Relaxed structures from a DFT study of interstitial Na at the C core of the Frank partial of vacancy type in SiC (P63mc)

They can include metastable forms and reference structures, such as a clean host or a free molecule. Learned potentials proposed many of the starting structures, and made any amorphous part.

The host after the guest has left (360 C and 360 Si atoms), relaxed in r2SCAN:
720
Lattice="15.9459 -19.0004 0.0069 16.0182 19.0004 0.1043 0 0 12.3107" pbc="T T T"
Si 21.26 -10.86 0.047
Si 15.999 -5.932 0.042
Si 12.584 -3.356 0.044
Si 5.339 3.017 0.041
C 5.344 4.95 0.036
C 7.123 7.671 0.048
C 19.493 -6.538 0.053
Si 21.248 -5.859 0.059
C 16.056 -4.064 0.06
C 21.267 -3.995 0.073
Si 17.815 -3.437 0.074
C 17.896 -1.565 0.102
C 12.761 -1.532 0.071
Si 11.066 -0.888 0.067
Si 16.158 -0.94 0.091
Si 21.369 -0.912 0.122
C 11.132 0.909 0.078
C 16.13 0.926 0.112
Si 9.344 1.066 0.085
Si 14.393 1.541 0.093
C 8.977 2.878 0.058
C 14.286 3.402 0.083
C 19.486 3.421 0.117
Si 10.733 3.743 0.069
Si 21.242 3.989 0.123
Si 16.027 4.053 0.095
C 10.685 5.599 0.063
Si 7.1 5.77 0.051
C 21.27 5.849 0.094
C 16.006 5.927 0.086
Si 12.455 6.37 0.072
Si 17.768 6.573 0.091
C 12.47 8.248 0.067
Si 10.662 8.679 0.059
Si 19.538 1.551 0.173
C 21.273 0.917 0.266
C 7.442 -0.521 0.906
C 25.259 0.461 1.346
C 16.755 -16.74 1.527
C 13.226 -14.04 1.52
Si 15.022 -13.485 1.539
C 9.73 -11.111 1.522
Si 13.287 -10.83 1.541
C 13.278 -8.942 1.549
C 7.951 -8.405 1.51
Si 11.528 -8.167 1.533
C 11.549 -6.291 1.537
C 6.192 -5.667 1.512
Si 8.007 -5.23 1.524
C 8.046 -3.328 1.541
C 2.65 -2.88 1.507
Si 4.495 -2.259 1.516
Si 24.236 -1.104 1.528
C 4.399 -0.302 1.532
C 8.826 -0.111 1.49
Si 0.748 0.333 1.5
Si 27.18 0.528 1.494
Si 2.629 2.907 1.543
C 18.598 -14.172 1.561
Si 20.378 -13.462 1.58
C 15.042 -11.569 1.553
C 20.392 -11.549 1.585
Si 18.601 -10.974 1.573
C 18.603 -9.081 1.578
C 23.931 -8.742 1.591
Si 16.836 -8.451 1.569
Si 22.126 -8.295 1.59
C 16.859 -6.565 1.58
C 22.129 -6.43 1.597
Si 18.623 -5.932 1.593
Si 13.363 -5.849 1.562
Si 23.877 -5.708 1.59
C 18.664 -4.061 1.61
C 13.434 -4.001 1.581
C 23.855 -3.888 1.586
Si 15.211 -3.426 1.599
Si 20.412 -3.401 1.618
Si 9.863 -3.044 1.559
Si 25.508 -2.976 1.586
C 29.114 -2.936 1.577
C 15.314 -1.562 1.626
C 10.04 -1.211 1.577
Si 13.591 -0.931 1.617
Si 18.747 -0.937 1.648
C 30.868 -0.304 1.581
C 13.585 0.913 1.64
Si 11.846 1.488 1.634
C 6.268 2.441 1.566
C 27.356 2.517 1.578
Si 29.176 3.025 1.603
Si 8.008 3.322 1.593
C 11.671 3.305 1.614
C 16.889 3.436 1.638
Si 23.87 3.797 1.571
Si 13.403 3.98 1.621
C 8.016 5.228 1.59
C 23.927 5.641 1.588
C 13.366 5.832 1.614
C 18.636 5.931 1.633
Si 25.748 5.995 1.608
Si 9.769 6.093 1.6
Si 15.122 6.533 1.622
Si 20.411 6.509 1.63
C 9.797 7.978 1.597
Si 7.983 8.381 1.589
C 15.124 8.42 1.614
C 20.418 8.391 1.619
Si 23.993 8.711 1.612
Si 13.331 8.937 1.607
Si 18.659 9.083 1.618
C 13.325 10.838 1.597
C 18.652 10.985 1.611
Si 11.517 11.296 1.59
Si 22.216 11.419 1.617
Si 16.869 11.64 1.605
C 11.505 13.211 1.583
C 16.858 13.564 1.598
Si 13.226 14.086 1.583
Si 18.661 14.193 1.607
Si 14.973 16.756 1.583
C 20.505 -1.542 1.653
C 18.697 0.927 1.699
Si 16.959 1.56 1.66
C 22.085 3.359 1.667
Si 18.636 4.055 1.651
Si 6.148 0.477 1.8
Si 22.164 1.515 1.846
Si 24.474 1.273 2.829
C 14.026 -16.691 3.039
Si 8.866 -7.895 3.048
C 8.875 -6.021 3.04
C 1.659 -0.313 3.044
Si 15.854 -16.09 3.064
C 15.902 -14.165 3.079
Si 17.698 -13.538 3.099
Si 12.376 -13.304 3.06
C 17.714 -11.622 3.108
C 12.385 -11.395 3.077
Si 15.941 -10.965 3.096
Si 21.262 -10.865 3.127
Si 10.64 -10.589 3.064
C 15.945 -9.073 3.104
C 21.26 -8.982 3.127
C 10.617 -8.707 3.069
Si 14.189 -8.375 3.092
Si 19.48 -8.423 3.121
Si 24.806 -8.039 3.131
C 14.218 -6.501 3.102
C 19.494 -6.539 3.131
C 24.81 -6.169 3.129
Si 15.999 -5.933 3.119
Si 21.248 -5.86 3.137
Si 10.693 -5.615 3.074
Si 26.531 -5.27 3.128
Si 5.341 -4.947 3.051
C 16.056 -4.064 3.137
C 10.764 -3.756 3.09
Si 12.589 -3.365 3.119
Si 23.003 -3.314 3.123
C 26.501 -3.341 3.124
C 5.384 -2.983 3.066
Si 28.163 -2.336 3.11
C 12.736 -1.537 3.144
C 23.165 -1.418 3.097
Si 11.028 -0.915 3.131
C 28.053 -0.273 3.06
Si 3.468 0.325 3.061
Si 29.946 0.355 3.113
Si 9.167 0.931 3.1
C 11.006 0.878 3.148
C 3.547 2.271 3.085
C 8.951 2.818 3.126
Si 5.347 3.015 3.107
C 24.689 3.09 3.091
Si 26.535 3.319 3.123
Si 10.71 3.719 3.144
C 5.348 4.941 3.118
C 26.595 5.239 3.146
C 10.675 5.585 3.141
Si 7.106 5.761 3.129
Si 23.069 6.322 3.137
Si 12.449 6.363 3.149
C 7.125 7.664 3.128
C 12.468 8.244 3.145
C 23.075 8.193 3.149
Si 10.661 8.677 3.137
C 10.669 10.559 3.129
C 15.982 10.982 3.144
Si 14.182 11.55 3.135
C 14.156 13.492 3.125
C 19.548 13.516 3.148
Si 15.939 14.19 3.133
C 15.904 16.118 3.127
Si 17.726 16.758 3.14
C 21.266 -3.995 3.151
Si 17.815 -3.437 3.152
Si 7.262 -2.615 3.187
C 17.895 -1.565 3.181
Si 16.156 -0.94 3.17
Si 21.369 -0.912 3.2
C 16.13 0.926 3.196
Si 14.392 1.54 3.178
C 14.287 3.4 3.164
C 19.486 3.421 3.195
Si 21.242 3.989 3.2
Si 16.026 4.053 3.174
C 21.27 5.848 3.171
C 16.005 5.926 3.164
Si 17.767 6.572 3.169
C 17.77 8.465 3.159
Si 21.323 8.952 3.156
Si 15.994 9.078 3.153
C 21.311 10.841 3.152
Si 19.55 11.593 3.151
C 21.274 0.917 3.344
Si 19.538 1.551 3.251
Si 6.151 0.376 4.231
C 25.259 0.461 4.423
C 16.761 -16.742 4.606
C 18.601 -14.178 4.64
C 13.225 -14.041 4.598
Si 15.022 -13.485 4.616
C 15.042 -11.57 4.631
C 9.731 -11.114 4.601
Si 13.287 -10.832 4.619
C 13.28 -8.944 4.627
Si 16.837 -8.453 4.647
C 7.953 -8.417 4.591
Si 11.53 -8.176 4.612
C 11.553 -6.3 4.617
Si 13.365 -5.853 4.64
C 6.185 -5.706 4.589
Si 8.026 -5.37 4.587
C 8.096 -3.551 4.582
Si 9.886 -3.113 4.634
C 2.63 -2.894 4.577
Si 4.457 -2.29 4.584
Si 24.237 -1.104 4.606
C 4.404 -0.338 4.586
Si 0.761 0.332 4.586
Si 27.18 0.528 4.572
C 6.291 2.357 4.64
Si 2.636 2.9 4.622
Si 23.87 3.796 4.649
Si 20.384 -13.476 4.662
C 20.394 -11.558 4.664
Si 18.602 -10.978 4.651
C 18.604 -9.083 4.656
C 23.932 -8.745 4.669
Si 22.127 -8.296 4.667
C 16.86 -6.566 4.658
C 22.13 -6.43 4.674
Si 18.624 -5.933 4.671
Si 23.877 -5.708 4.668
C 18.664 -4.061 4.688
C 13.436 -4.005 4.659
C 23.855 -3.888 4.664
Si 15.211 -3.427 4.677
Si 20.412 -3.401 4.695
Si 25.508 -2.976 4.664
C 29.114 -2.936 4.656
C 15.304 -1.562 4.701
C 20.505 -1.542 4.731
C 10.04 -1.271 4.679
C 7.447 -0.947 4.667
Si 13.576 -0.935 4.689
Si 18.747 -0.936 4.726
C 8.799 -0.261 4.682
C 30.876 -0.304 4.664
C 13.548 0.91 4.704
Si 11.793 1.472 4.689
Si 16.96 1.56 4.738
C 27.356 2.517 4.656
Si 29.176 3.025 4.681
Si 8.009 3.287 4.66
C 11.656 3.292 4.687
C 16.89 3.436 4.716
C 22.085 3.359 4.744
Si 13.394 3.974 4.696
Si 18.636 4.055 4.728
C 8.019 5.205 4.667
C 23.927 5.64 4.667
C 13.361 5.827 4.691
C 18.636 5.931 4.711
Si 25.748 5.993 4.687
Si 9.767 6.085 4.676
Si 15.119 6.53 4.699
Si 20.411 6.507 4.708
C 9.797 7.972 4.675
Si 7.984 8.377 4.667
C 15.123 8.418 4.692
C 20.418 8.389 4.698
Si 23.993 8.703 4.692
Si 13.33 8.935 4.684
Si 18.658 9.079 4.697
C 13.325 10.836 4.675
C 18.65 10.979 4.69
Si 11.518 11.295 4.668
Si 22.205 11.393 4.695
Si 16.866 11.635 4.683
C 11.505 13.211 4.661
C 16.852 13.558 4.675
Si 13.226 14.086 4.661
Si 18.652 14.18 4.683
Si 14.974 16.756 4.663
C 18.697 0.928 4.778
Si 22.166 1.515 4.924
Si 7.246 -2.597 5.944
Si 24.475 1.273 5.906
C 14.026 -16.691 6.116
Si 15.854 -16.09 6.14
Si 12.376 -13.305 6.138
Si 10.641 -10.591 6.143
Si 8.868 -7.908 6.138
C 8.88 -6.039 6.134
Si 5.338 -4.953 6.121
C 5.378 -2.991 6.107
C 1.704 -0.312 6.127
C 28.052 -0.273 6.137
Si 3.55 0.329 6.144
C 15.901 -14.165 6.156
Si 17.697 -13.539 6.174
C 17.713 -11.623 6.184
C 12.386 -11.396 6.155
Si 15.94 -10.966 6.173
Si 21.264 -10.866 6.201
C 15.945 -9.074 6.182
C 21.261 -8.983 6.203
C 10.619 -8.71 6.15
Si 14.189 -8.376 6.171
Si 19.481 -8.424 6.198
Si 24.806 -8.039 6.208
C 14.218 -6.501 6.182
C 19.494 -6.539 6.208
C 24.81 -6.169 6.206
Si 15.999 -5.933 6.198
Si 21.248 -5.86 6.214
Si 10.698 -5.63 6.159
Si 26.531 -5.27 6.206
C 16.055 -4.064 6.216
C 21.267 -3.995 6.228
C 10.77 -3.772 6.176
Si 12.595 -3.372 6.2
Si 17.814 -3.437 6.229
Si 23.003 -3.314 6.2
C 26.501 -3.341 6.202
Si 28.163 -2.336 6.188
C 12.74 -1.543 6.229
C 23.166 -1.418 6.174
Si 11.038 -0.925 6.216
Si 16.151 -0.94 6.245
Si 29.945 0.356 6.19
Si 9.185 0.94 6.226
C 11.006 0.869 6.233
Si 14.377 1.538 6.244
C 3.563 2.26 6.162
C 8.946 2.812 6.214
Si 5.368 2.947 6.181
C 24.689 3.09 6.169
Si 26.535 3.319 6.201
C 14.282 3.398 6.236
Si 10.71 3.72 6.22
Si 16.024 4.052 6.249
C 5.36 4.905 6.19
C 26.595 5.239 6.225
C 10.674 5.583 6.218
Si 7.107 5.748 6.202
C 16.004 5.925 6.241
Si 23.07 6.322 6.217
Si 12.449 6.362 6.227
Si 17.766 6.571 6.247
C 7.126 7.657 6.203
C 12.467 8.243 6.223
C 23.075 8.191 6.231
C 17.77 8.464 6.238
Si 10.661 8.676 6.213
Si 21.323 8.949 6.238
Si 15.993 9.077 6.231
C 10.669 10.558 6.207
C 21.309 10.836 6.237
C 15.982 10.981 6.223
Si 14.182 11.55 6.213
Si 19.548 11.589 6.23
C 14.157 13.493 6.204
C 19.546 13.512 6.223
Si 15.94 14.191 6.211
C 15.909 16.121 6.206
Si 17.734 16.76 6.22
C 17.891 -1.564 6.257
Si 21.369 -0.912 6.277
C 16.119 0.926 6.266
Si 19.541 1.552 6.328
C 19.487 3.421 6.272
Si 21.243 3.989 6.278
C 21.27 5.848 6.25
C 21.276 0.917 6.422
C 25.259 0.461 7.501
Si 8.009 -5.285 7.634
C 8.061 -3.404 7.571
Si 27.18 0.528 7.649
C 16.762 -16.742 7.68
C 18.601 -14.177 7.712
C 13.225 -14.041 7.676
Si 15.022 -13.485 7.694
Si 20.383 -13.474 7.724
C 15.041 -11.569 7.708
C 20.394 -11.557 7.733
C 9.73 -11.112 7.68
Si 18.602 -10.977 7.725
Si 13.287 -10.831 7.697
C 18.604 -9.083 7.733
C 13.279 -8.943 7.706
C 23.932 -8.744 7.745
Si 16.837 -8.453 7.725
C 7.951 -8.413 7.675
Si 22.127 -8.296 7.744
Si 11.529 -8.172 7.695
C 16.86 -6.566 7.736
C 11.551 -6.297 7.704
Si 13.365 -5.852 7.722
Si 18.624 -5.933 7.748
C 6.187 -5.683 7.663
Si 23.877 -5.708 7.745
C 13.435 -4.004 7.742
C 23.855 -3.888 7.741
Si 9.879 -3.096 7.705
Si 25.508 -2.976 7.741
C 2.65 -2.885 7.652
C 29.115 -2.935 7.734
Si 4.491 -2.284 7.659
Si 24.237 -1.104 7.683
C 4.442 -0.326 7.714
C 30.877 -0.304 7.736
Si 0.762 0.333 7.653
C 27.356 2.517 7.734
Si 2.636 2.901 7.694
Si 23.87 3.797 7.727
C 8.02 5.211 7.747
C 23.927 5.641 7.746
Si 7.984 8.379 7.741
Si 11.518 11.295 7.745
C 11.505 13.211 7.739
Si 13.227 14.086 7.739
Si 14.975 16.756 7.74
C 22.13 -6.43 7.751
C 18.664 -4.061 7.765
Si 15.211 -3.427 7.757
Si 20.412 -3.401 7.772
C 15.306 -1.561 7.78
C 20.505 -1.542 7.807
C 10.046 -1.258 7.773
Si 13.58 -0.934 7.771
Si 18.747 -0.936 7.801
C 8.824 -0.289 7.777
C 13.553 0.911 7.78
Si 11.803 1.478 7.767
Si 16.96 1.56 7.808
C 6.293 2.385 7.751
Si 29.176 3.026 7.759
Si 8.016 3.303 7.752
C 11.659 3.296 7.76
C 16.89 3.436 7.79
C 22.085 3.359 7.823
Si 13.397 3.976 7.771
Si 18.636 4.056 7.805
C 13.362 5.828 7.768
C 18.636 5.931 7.789
Si 25.748 5.994 7.766
Si 9.768 6.089 7.754
Si 15.12 6.531 7.776
Si 20.411 6.508 7.788
C 9.797 7.974 7.752
C 15.123 8.419 7.77
C 20.418 8.389 7.78
Si 23.992 8.706 7.775
Si 13.33 8.936 7.761
Si 18.659 9.081 7.776
C 13.325 10.837 7.752
C 18.651 10.982 7.771
Si 22.211 11.405 7.774
Si 16.868 11.638 7.761
C 16.857 13.562 7.753
Si 18.659 14.186 7.76
C 18.698 0.928 7.851
Si 22.166 1.515 8.002
C 7.533 -0.742 8.17
Si 6.122 0.477 8.179
Si 24.475 1.273 8.984
Si 7.265 -2.569 9.061
C 14.027 -16.691 9.193
Si 15.855 -16.089 9.217
C 15.902 -14.165 9.233
Si 17.698 -13.537 9.25
Si 12.375 -13.302 9.216
C 12.383 -11.392 9.233
Si 10.637 -10.582 9.221
C 10.61 -8.696 9.228
Si 14.189 -8.375 9.249
Si 8.858 -7.868 9.211
C 8.858 -5.974 9.202
Si 10.688 -5.603 9.239
Si 5.346 -4.932 9.203
C 5.397 -2.961 9.19
C 1.668 -0.311 9.201
C 28.053 -0.273 9.214
Si 3.475 0.329 9.239
C 3.55 2.274 9.241
C 24.689 3.09 9.247
C 17.714 -11.621 9.261
Si 15.941 -10.965 9.251
Si 21.261 -10.864 9.276
C 15.944 -9.073 9.259
C 21.259 -8.981 9.28
Si 19.48 -8.423 9.275
Si 24.806 -8.039 9.285
C 14.218 -6.5 9.261
C 19.494 -6.538 9.286
C 24.81 -6.168 9.284
Si 15.999 -5.933 9.276
Si 21.248 -5.859 9.292
Si 26.531 -5.269 9.284
C 16.056 -4.064 9.293
C 21.267 -3.995 9.305
C 10.754 -3.744 9.258
Si 12.586 -3.363 9.278
Si 17.815 -3.437 9.307
Si 23.003 -3.314 9.278
C 26.502 -3.34 9.279
Si 28.163 -2.335 9.266
C 17.896 -1.565 9.333
C 12.74 -1.534 9.31
C 23.165 -1.418 9.252
Si 11.038 -0.911 9.316
Si 16.158 -0.94 9.321
Si 29.947 0.356 9.266
C 11.029 0.885 9.316
C 16.132 0.926 9.338
Si 14.396 1.541 9.314
C 8.952 2.837 9.3
Si 5.341 3.034 9.276
Si 26.535 3.32 9.279
C 14.288 3.401 9.311
C 19.486 3.422 9.349
Si 10.724 3.732 9.3
Si 16.027 4.054 9.325
C 5.347 4.95 9.265
C 26.595 5.24 9.303
C 10.677 5.591 9.296
Si 7.105 5.766 9.279
C 21.27 5.849 9.328
C 16.006 5.927 9.318
Si 23.069 6.324 9.296
Si 12.453 6.366 9.305
Si 17.768 6.573 9.324
C 7.125 7.667 9.278
C 12.468 8.246 9.3
C 23.075 8.195 9.312
C 17.77 8.467 9.316
Si 10.661 8.678 9.291
Si 21.324 8.957 9.317
Si 15.994 9.079 9.309
C 10.669 10.56 9.284
C 21.314 10.849 9.316
C 15.982 10.984 9.3
Si 14.183 11.551 9.291
Si 19.553 11.598 9.308
C 14.158 13.493 9.281
C 19.554 13.525 9.302
Si 15.942 14.192 9.289
C 15.911 16.121 9.283
Si 17.737 16.76 9.297
Si 21.369 -0.912 9.354
Si 9.221 0.997 9.421
Si 19.538 1.551 9.405
Si 21.242 3.989 9.356
C 21.274 0.917 9.499
Si 6.135 0.497 10.623
C 25.259 0.461 10.578
C 7.953 -8.393 10.749
C 6.19 -5.659 10.745
Si 8.001 -5.213 10.733
C 8.039 -3.311 10.709
C 2.653 -2.878 10.731
Si 0.752 0.334 10.739
Si 27.18 0.529 10.726
C 16.757 -16.74 10.759
C 18.598 -14.171 10.792
C 13.225 -14.039 10.753
Si 15.022 -13.484 10.771
Si 20.377 -13.459 10.812
C 15.041 -11.568 10.786
C 20.392 -11.547 10.814
C 9.729 -11.108 10.757
Si 18.6 -10.973 10.804
Si 13.286 -10.829 10.775
C 18.603 -9.08 10.81
C 13.276 -8.94 10.783
C 23.931 -8.742 10.823
Si 16.836 -8.451 10.802
Si 22.126 -8.295 10.822
Si 11.525 -8.164 10.771
C 16.86 -6.565 10.814
C 22.129 -6.429 10.829
C 11.544 -6.287 10.778
Si 18.624 -5.932 10.826
Si 13.36 -5.848 10.798
Si 23.876 -5.707 10.823
C 18.665 -4.061 10.843
C 13.431 -4 10.817
C 23.855 -3.888 10.819
Si 15.211 -3.426 10.833
Si 9.856 -3.036 10.793
Si 25.507 -2.976 10.819
C 29.116 -2.935 10.811
Si 4.496 -2.26 10.75
Si 24.236 -1.104 10.761
Si 13.595 -0.931 10.846
C 4.394 -0.306 10.778
C 30.872 -0.303 10.816
C 13.591 0.914 10.847
Si 11.857 1.494 10.844
C 6.267 2.452 10.823
C 27.357 2.518 10.811
Si 2.629 2.908 10.778
Si 29.176 3.026 10.836
Si 8.006 3.333 10.837
C 11.673 3.308 10.836
Si 23.87 3.797 10.805
Si 13.407 3.983 10.849
C 8.015 5.233 10.823
C 23.928 5.641 10.823
C 13.367 5.834 10.846
Si 25.748 5.997 10.843
Si 9.77 6.096 10.834
C 9.797 7.979 10.83
Si 7.983 8.382 10.82
C 15.125 8.421 10.848
Si 13.331 8.938 10.839
C 13.325 10.838 10.83
C 18.654 10.988 10.848
Si 11.518 11.296 10.823
Si 16.87 11.641 10.839
C 11.505 13.212 10.816
C 16.86 13.565 10.831
Si 13.227 14.087 10.817
Si 18.663 14.194 10.841
Si 14.976 16.757 10.818
Si 20.412 -3.401 10.85
C 15.316 -1.562 10.855
C 20.505 -1.542 10.885
C 10.038 -1.199 10.859
Si 18.747 -0.936 10.88
C 18.697 0.928 10.93
Si 16.959 1.56 10.888
C 16.889 3.436 10.869
C 22.085 3.359 10.9
Si 18.636 4.056 10.883
C 18.636 5.932 10.866
Si 15.123 6.534 10.854
Si 20.411 6.51 10.865
C 20.418 8.393 10.856
Si 23.994 8.718 10.85
Si 18.659 9.085 10.854
Si 22.216 11.427 10.853
C 8.841 -0.088 10.959
Si 22.165 1.515 11.08
C 7.449 -0.505 11.513
Si 24.475 1.273 12.062
C 14.025 -16.691 12.271
Si 15.852 -16.088 12.296
C 15.901 -14.164 12.311
Si 17.696 -13.535 12.33
Si 12.375 -13.302 12.293
C 17.714 -11.62 12.34
C 12.383 -11.391 12.31
Si 15.94 -10.964 12.329
Si 10.636 -10.579 12.298
C 15.944 -9.072 12.336
C 10.608 -8.691 12.304
Si 14.188 -8.374 12.325
Si 8.856 -7.855 12.289
C 14.217 -6.499 12.335
C 8.854 -5.955 12.284
Si 10.685 -5.591 12.313
Si 5.355 -4.9 12.285
C 10.748 -3.732 12.329
C 5.389 -2.936 12.288
Si 7.227 -2.347 12.298
Si 28.162 -2.336 12.343
C 23.165 -1.418 12.33
C 1.676 -0.306 12.28
C 28.05 -0.273 12.292
Si 3.504 0.342 12.312
Si 29.941 0.356 12.344
C 3.545 2.28 12.319
C 24.689 3.09 12.324
C 21.259 -8.979 12.359
Si 19.479 -8.422 12.353
Si 24.805 -8.038 12.363
C 24.809 -6.168 12.361
Si 26.531 -5.269 12.361
Si 23.003 -3.314 12.356
C 26.501 -3.341 12.357
Si 26.536 3.32 12.356
C 26.595 5.24 12.379
Si 23.069 6.325 12.371
C 23.075 8.197 12.383
C 17.77 8.467 12.392
Si 21.324 8.96 12.391
Si 15.994 9.08 12.386
C 10.669 10.561 12.362
C 21.315 10.853 12.389
C 15.982 10.984 12.377
Si 14.183 11.552 12.368
Si 19.557 11.605 12.386
C 14.159 13.494 12.359
C 19.56 13.534 12.381
Si 15.943 14.193 12.367
C 15.912 16.122 12.361
Si 17.74 16.766 12.377
